Crystal, Symmetry, System, Functional, ⟨d(P–O)⟩ over 4 O neighbors of the defect P [Å]
α-quartz SiO2, P3221, "Ge on Si's site next to P on Si's site, charge +1, C1 symmetry", PBEsol at r²SCAN's lattice, 1.542